crystal & symmetry & system & functional & result \\
\hline
C$_{8}$H$_{12}$ & C2/c, No. 15 & at p = 6 GPa & r2SCAN+D3(BJ) & longest C–neighbour distance in the first coordination sphere 1.522 angstrom; ΔV/V$_{0}$ -22.14 % \\
CTe2 & Pbcn & +0.8% biaxial strain in the (001) plane & HSE06+D3 & longest C–neighbour distance in the first coordination sphere 1.895 angstrom; (001) out-of-plane strain -0.509 % \\
C$_{9}$H$_{8}$BrNO & P$\bar{1}$, No. 2 & at p = 2 GPa & r2SCAN+D3(BJ) & longest C–neighbour distance in the first coordination sphere 1.499 angstrom; ΔV/V$_{0}$ -10.11 % \\
C$_{18}$H$_{14}$O$_{2}$Se$_{2}$ & P$\bar{1}$, No. 2 & +1.5% equibiaxial strain in (001) & HSE06+D3 & longest C–neighbour distance in the first coordination sphere 1.425 angstrom; (001) out-of-plane strain -1.690 % \\
C28H16N2 & C2/c & at 6 GPa & HSE06+D3 & longest C–neighbour distance in the first coordination sphere 1.418 angstrom; ΔV/V$_{0}$ -21.68 % \\
C$_{8}$H$_{12}$S$_{4}$ & P$\bar{1}$, No. 2 & at p = 3 GPa & HSE06+D3 & longest C–neighbour distance in the first coordination sphere 1.607 angstrom; ΔV/V$_{0}$ -17.50 % \\
C$_{16}$H$_{6}$Cl$_{2}$N$_{4}$ & P2$_{1}$/c, No. 14 & at p = 3 GPa & r2SCAN+D3(BJ) & longest C–neighbour distance in the first coordination sphere 1.486 angstrom; ΔV/V$_{0}$ -13.31 % \\
C$_{4}$H$_{4}$Cl$_{2}$HgN$_{2}$O & P2$_{1}$/c, No. 14 & at p = 3 GPa & HSE06+D3 & longest C–neighbour distance in the first coordination sphere 1.363 angstrom; ΔV/V$_{0}$ -14.37 % \\
C$_{6}$H$_{3}$I$_{3}$ & P2$_{1}$2$_{1}$2$_{1}$, No. 19 & at p = 1.5 GPa & HSE06+D3 & longest C–neighbour distance in the first coordination sphere 1.388 angstrom; ΔV/V$_{0}$ -14.10 % \\
C$_{18}$H$_{10}$Cl$_{2}$O$_{2}$S$_{2}$ & P$\bar{1}$, No. 2 & at p = 1.5 GPa & r2SCAN+D3(BJ) & longest C–neighbour distance in the first coordination sphere 1.487 angstrom; ΔV/V$_{0}$ -8.184 % \\
C8H26Al2N4 & P-1 & +2% biaxial strain in the (001) plane & HSE06+D3 & longest C–neighbour distance in the first coordination sphere 1.102 angstrom \\
C$_{7}$H$_{11}$NO$_{5}$ & P$\bar{1}$, No. 2 & -2% axial strain in the [010] direction & r2SCAN+D3(BJ) & longest C–neighbour distance in the first coordination sphere 1.400 angstrom; mean transverse strain ε$_{trans}$ 0.744 % \\
C$_{38}$H$_{22}$ & P2$_{1}$/c, No. 14 & at p = 2 GPa & r2SCAN+D3(BJ) & longest C–neighbour distance in the first coordination sphere 1.428 angstrom; ΔV/V$_{0}$ -11.26 % \\
C$_{4}$H$_{6}$N$_{6}$O$_{3}$ & C2/c, No. 15 & at p = 2 GPa & HSE06+D3 & longest C–neighbour distance in the first coordination sphere 1.463 angstrom; ΔV/V$_{0}$ -10.54 % \\
C6H6N2O2Te & P-1 & at 0.5 GPa & r2SCAN+D3(BJ) & longest C–neighbour distance in the first coordination sphere 1.463 angstrom; ΔV/V$_{0}$ -3.882 % \\
C$_{8}$H$_{6}$Br$_{4}$ & P$\bar{1}$, No. 2 & - & HSE06+D3 & longest C–neighbour distance in the first coordination sphere 1.483 angstrom \\
C$_{12}$H$_{16}$Cl$_{4}$N$_{2}$O$_{6}$Pt & P$\bar{1}$, No. 2 & at p = 2 GPa & r2SCAN+D3(BJ) & longest C–neighbour distance in the first coordination sphere 1.484 angstrom; ΔV/V$_{0}$ -9.414 % \\
C$_{10}$H$_{4}$N$_{4}$S$_{4}$ & P2$_{1}$/c, No. 14 & at p = 6 GPa & HSE06+D3 & longest C–neighbour distance in the first coordination sphere 1.429 angstrom; ΔV/V$_{0}$ -22.01 % \\
C$_{6}$H$_{4}$S$_{4}$ & P2$_{1}$/c, No. 14 & at p = 1.5 GPa & r2SCAN+D3(BJ) & longest C–neighbour distance in the first coordination sphere 1.349 angstrom; ΔV/V$_{0}$ -8.459 % \\
UVC$_{2}$ & Pnma, No. 62 & +2.25% axial strain in the [001] direction & r2SCAN & longest C–neighbour distance in the first coordination sphere 2.447 angstrom; mean transverse strain ε$_{trans}$ -0.654 % \\
C$_{18}$H$_{12}$Br$_{4}$ & P$\bar{1}$, No. 2 & at p = 8 GPa & r2SCAN+D3(BJ) & longest C–neighbour distance in the first coordination sphere 1.425 angstrom; ΔV/V$_{0}$ -25.48 % \\
U4B3C5 & Pmm2 & - & r2SCAN & longest C–neighbour distance in the first coordination sphere 1.578 angstrom \\
ScHf$_{2}$VC$_{4}$ & P2/m, No. 10 & -3% equibiaxial strain in (010) & r2SCAN & longest C–neighbour distance in the first coordination sphere 2.303 angstrom; (010) out-of-plane strain 1.625 % \\
Zr2Mo2CN3 & Imm2 & -0.5% uniaxial strain along [010] & r2SCAN & longest C–neighbour distance in the first coordination sphere 2.342 angstrom; mean transverse strain ε$_{trans}$ 0.151 % \\